Computed values

HSE predicts that V<sub>Al</sub><sup>0</sup> (next to 1 N) in Al<sub>5</sub>NP<sub>4</sub> [No. 82] (30-site supercell) has a calculated widest gap near the Fermi level of 0.957 eV, a calculated gap between filled and empty levels of 0.957 eV, a net spin moment of the cell of 1 μB and a largest spin moment on one atom of 0.237 μB. HSE predicts that As<sub>Se</sub> (site 2 of 3) in a sheet of Mo<sub>2</sub>SSe<sub>3</sub> (1 out of 18) has a calculated gap between filled and empty levels of 0.000 eV. rev-vdW-DF2 gives TiHfS<sub>2</sub>Se<sub>2</sub> [No. 10] a density of states within about 0.4 eV of the Fermi level of 0.239 states/eV per atom. OFR2 predicts that In<sub>Sn</sub> in SnZn<sub>2</sub>GeAs<sub>4</sub> [No. 82] (1 out of 5) (remark: doubtful: it includes the strain energy of another functional's geometry) has a substitution energy of 0.03 eV. HSE gives V<sub>In</sub><sup>0</sup> (next to 1 In, 2 S and 1 Se) in a sheet of In<sub>2</sub>SeS (32-atom supercell, referenced to the pure elements) (remark: doubtful: it includes the strain energy of another functional's geometry) a formation energy of 3.29 eV. rVV10 predicts that Ni substituting for Bi (site 2 of 2) in GeBi4Te7 [P-3m1] (1 in 12) (remark: doubtful: the moment doesn't fit the electron count, so bands are partly filled on this k-mesh) has a net spin moment of the cell of 1.113 μB and a largest spin moment on one atom of 0.563 μB. vdW-DF-C09 predicts that RbAgO2 [C2/c] (remark: doubtful: it includes the strain energy of another functional's geometry) has a formation energy of -0.81 eV per atom. BLYP predicts that intermetallic BaY<sub>3</sub>Ru(001) surface [No. 51] (film 13.3 angstroms in thickness) (remark: doubtful: it includes the strain energy of another functional's geometry) has a surface energy of 0.54 J/m². GGA-PBEsol predicts that intermetallic Ti<sub>2</sub>VMo<sub>2</sub>(0001) surface [No. 166] (film 4.5 angstroms in thickness) has a calculated band gap of 0.00 eV. r²SCAN gives V<sub>Sr</sub><sup>0</sup> (site 1 of 2) in SrBiO<sub>3</sub> (strontium bismuth oxide) [No. 146] (30-site supercell) (remark: doubtful) a net spin moment of the cell of 0.251 μB and a largest spin moment on one atom of 0.039 μB. DFT-LDA predicts that Au<sub>Ga</sub> in D019 GaFe<sub>3</sub> (1 out of 6) has a density of states within about 0.4 eV of the Fermi level of 1.075 states/eV per atom, a spin polarisation near the Fermi level of -13.41 %, a net spin moment of the cell of 39.65 μB and a largest spin moment on one atom of 2.228 μB. HSE gives intermetallic ScPdGa(11-20) surface [No. 187] (film 8.7 angstroms in thickness) a work function of 4.30 eV.